Simulation summary

[PET-MAD-S 1.6 (machine-learned potential)] GaInCu2O4 (P2/m, #10), -2% strain applied along the [100] axis (remark: without LO-TO splitting): highest-frequency Γ mode without LO–TO splitting = 690 1/cm
[DFT (r2SCAN)] VHf3O8 (P-4m2, #115), P = 6 GPa: volume = 10.2 Å³ per atom
[DFT (PBE)] SnZrPb2O6 (Amm2, #38) (remark: doubtful: it includes the strain energy of another functional's geometry): ΔEf = -1.90 eV atom⁻¹
[DFT (PBEsol)] Ni3CoSiGe3 (Pm, #6): volume = 12.7 Å³ per atom
[DFT (PBE)] PtK2SeS (Pmmm, #47), biaxially strained by -2.4% in the (001) plane (remark: without LO-TO splitting): highest-frequency Γ mode without LO–TO splitting = 334 1/cm
[DFT (r2SCAN)] PtPdNi2Si4 (Pm) (remark: doubtful: it includes the strain energy of another functional's geometry): ΔEf = -0.53 eV atom⁻¹
[DFT (PBEsol)] Sr2SeSO2 (Cc, #9), biaxially strained by +3% in the (001) plane: cell length a = 15.53 Å, b-axis lattice constant = 8.506 Å, unit cell dimension c = 9.588 Å, density = 4.083 g/cm^3, ⟨dNN⟩ = 2.026 Å, distance from sulfur to the closest atom in its first coordination shell = 1.707 Å
[r2SCAN+rVV10] Ti2V2Si3Hf (Pmmm) (remark: doubtful: it includes the strain energy of another functional's geometry): ΔEf = -0.42 eV atom⁻¹
[SevenNet-l3i5 (machine-learned potential)] CrNbC (P3m1, #156): bulk modulus B = 211 GPa
[DFT (PBEsol)] W2TeO9 (Cmmm, #65), -3.6% strain applied along the [001] axis: longest O bond length in the first coordination shell = 1.914 Å, mean lateral strain ε_lat = 0.209 %
[DFT (PBEsol)] VO2 (I4/mmm): mean density of states in a window of roughly ±0.4 eV centred on EF = 0.481 states/eV per atom, electron spin polarization in an energy window around EF = 52.36 %
[DFT (r2SCAN)] hafnium zirconate (I-4m2, #119), under +1.5% shear between [110] and [001]: lowest optical phonon frequency at Γ (imaginary shown as negative) = 131.1 1/cm, direction-averaged optical dielectric constant = 3.998, zero-frequency electronic refractive index (directional average) = 1.999
[SevenNet-l3i5 (machine-learned potential)] Al2Ga3InN6 (Pm, #6), uniaxial [010] strain of +2%, laterally clamped: E(ε) − E(0) = 4.624 meV atom⁻¹, uniaxial normal stress (compression negative) = 6.006 GPa
[DFT (PBE)] K3SI (R3): volume = 44.3 Å³ per atom
[AM05] WHfN2 (P-3m1, #164): N(EF) = 0.182 states/eV per atom, average Fermi velocity = 4.210 10⁵ m/s
[PET-OMAD-S+D3(BJ) (machine-learned potential)] CdCaF4 (P4/mmm, #123), biaxially strained by +1.6% in the (100) plane: volume = 13.1 Å³ per atom